Computed values

Compound, Space group, Method, Result
BaPtSi, P2₁3, r²SCAN, plasma frequency 2.48 eV; rms Fermi velocity 5.33 ×10⁵ m/s; resistivity times mean free path 42.7 ×10⁻¹⁶ Ω m²
TiCrB₄, Immm, r²SCAN, plasma frequency 3.97 eV; rms Fermi velocity 5.19 ×10⁵ m/s; resistivity times mean free path 17.5 ×10⁻¹⁶ Ω m²; lowest plasma frequency 3.71 eV; highest plasma frequency 4.17 eV; resistivity times mean free path along best axis 15.5 ×10⁻¹⁶ Ω m²
Dy₃AlC, Pm3̄m, r²SCAN, plasma frequency 0.72 eV; rms Fermi velocity 2.03 ×10⁵ m/s; resistivity times mean free path 218 ×10⁻¹⁶ Ω m²
SrBi₅, Cmmm, r²SCAN+rVV10, plasma frequency 5.11 eV; rms Fermi velocity 8.11 ×10⁵ m/s; resistivity times mean free path 16.6 ×10⁻¹⁶ Ω m²; lowest plasma frequency 4.88 eV; highest plasma frequency 5.51 eV; resistivity times mean free path along best axis 15.1 ×10⁻¹⁶ Ω m²
Ta₂Nb₄Ga₃C₃, C2/c, r²SCAN, plasma frequency 4.32 eV; rms Fermi velocity 5.00 ×10⁵ m/s; resistivity times mean free path 14.4 ×10⁻¹⁶ Ω m²; lowest plasma frequency 2.52 eV; highest plasma frequency 4.99 eV; resistivity times mean free path along best axis 11.2 ×10⁻¹⁶ Ω m²
PrGeSi, Imma, r²SCAN, plasma frequency 5.07 eV; rms Fermi velocity 7.70 ×10⁵ m/s; resistivity times mean free path 15.7 ×10⁻¹⁶ Ω m²; lowest plasma frequency 4.25 eV; highest plasma frequency 5.97 eV; resistivity times mean free path along best axis 12.3 ×10⁻¹⁶ Ω m²
Sc3InO2, Pmmn, r²SCAN, plasma frequency 1.70 eV; rms Fermi velocity 2.44 ×10⁵ m/s; resistivity times mean free path 48.9 ×10⁻¹⁶ Ω m²; lowest plasma frequency 1.06 eV; highest plasma frequency 2.40 eV; resistivity times mean free path along best axis 31.6 ×10⁻¹⁶ Ω m²
V₄GeC₂S, P6̄m2, r²SCAN, plasma frequency 4.03 eV; rms Fermi velocity 3.27 ×10⁵ m/s; resistivity times mean free path 11.0 ×10⁻¹⁶ Ω m²; lowest plasma frequency 3.45 eV; highest plasma frequency 4.29 eV; resistivity times mean free path along best axis 9.64 ×10⁻¹⁶ Ω m²
YPdAgAu, F4̄3m, r²SCAN, plasma frequency 6.01 eV; rms Fermi velocity 8.50 ×10⁵ m/s; resistivity times mean free path 11.7 ×10⁻¹⁶ Ω m²
LaSn2Ge, P4/mmm, r²SCAN, plasma frequency 6.89 eV; rms Fermi velocity 9.39 ×10⁵ m/s; resistivity times mean free path 10.5 ×10⁻¹⁶ Ω m²; lowest plasma frequency 6.67 eV; highest plasma frequency 7.31 eV; resistivity times mean free path along best axis 9.33 ×10⁻¹⁶ Ω m²
BaCa₂RhIn, P4/mmm, r²SCAN, plasma frequency 3.01 eV; rms Fermi velocity 4.89 ×10⁵ m/s; resistivity times mean free path 28.3 ×10⁻¹⁶ Ω m²; lowest plasma frequency 2.61 eV; highest plasma frequency 3.68 eV; resistivity times mean free path along best axis 19.1 ×10⁻¹⁶ Ω m²
Sc₈PTe₃S₃, R3̄m, r²SCAN, plasma frequency 2.25 eV; rms Fermi velocity 3.52 ×10⁵ m/s; resistivity times mean free path 37.2 ×10⁻¹⁶ Ω m²; lowest plasma frequency 1.09 eV; highest plasma frequency 2.64 eV; resistivity times mean free path along best axis 27.0 ×10⁻¹⁶ Ω m²
V2WB6, P6/mmm, r²SCAN, plasma frequency 6.30 eV; rms Fermi velocity 5.54 ×10⁵ m/s; resistivity times mean free path 7.39 ×10⁻¹⁶ Ω m²; lowest plasma frequency 5.91 eV; highest plasma frequency 7.02 eV; resistivity times mean free path along best axis 5.88 ×10⁻¹⁶ Ω m²
Hf₅TaRh₄, P4/mmm, r²SCAN, plasma frequency 4.67 eV; rms Fermi velocity 4.74 ×10⁵ m/s; resistivity times mean free path 11.3 ×10⁻¹⁶ Ω m²; lowest plasma frequency 2.09 eV; highest plasma frequency 5.53 eV; resistivity times mean free path along best axis 8.18 ×10⁻¹⁶ Ω m²
Mn₆Rh₅Pt, Immm, r²SCAN, plasma frequency 3.66 eV; rms Fermi velocity 3.77 ×10⁵ m/s; resistivity times mean free path 15.6 ×10⁻¹⁶ Ω m²; lowest plasma frequency 2.38 eV; highest plasma frequency 4.41 eV; resistivity times mean free path along best axis 10.4 ×10⁻¹⁶ Ω m²
Ti2MnRu, Fm-3m, r²SCAN, plasma frequency 5.21 eV; rms Fermi velocity 4.76 ×10⁵ m/s; resistivity times mean free path 10.0 ×10⁻¹⁶ Ω m²; spin polarisation of current -23 %